Task: estimate the r²SCAN and r²SCAN+rVV10 result for HgGeS (P3m1) (remark: signs depend on the cell's orientation).
Answer: bare electronic contribution to r22 1.66 pm/V, bare electronic contribution to r33 0.22 pm/V, bare electronic contribution to r51 -0.19 pm/V and bare electronic contribution to r13 -0.14 pm/V